Q: What does rev-vdW-DF2//r2SCAN+rVV10 give for a neutral Be atom on Ga's site in adsorbate-free GaAs(001)-β2(2×4) (2.55 nm² cell) (remark: r2SCAN+rVV10 missed its lab check; a carrier lies partly on the slab's underside; may include the trapping of the dopant's carrier)?
A: The segregation energy from the sixth atomic layer to the second atomic layer (a fourfold site) (negative if favourable) is 0.57 eV, the segregation energy from the sixth atomic layer to the second atomic layer (a threefold site) (negative if favourable) is 0.27 eV and the segregation energy from the sixth atomic layer to the fourth atomic layer (negative if favourable) is 0.17 eV.